Compound; Space group; experiment; Method; Computed largest spacing between adjacent energy levels near the Fermi level [eV]; Computed HOMO-LUMO energy gap ΔE_HL [eV]
ilmenite-type lithium niobate; R-3, no. 148; LiNbO3 (R3c): band gap 4.0 eV (approximate); DFT-PBE; 3.938; 3.938